Simulation summary

Ti5Fe3 in P4/mmm; r2SCAN meta-GGA; ε′(633 nm) 11; ε2 at 633 nm 35
K3Pm3ThSe8 in R-3m; HSE06 hybrid DFT (remark: 4f levels left out); computed band gap Eg 2.74 eV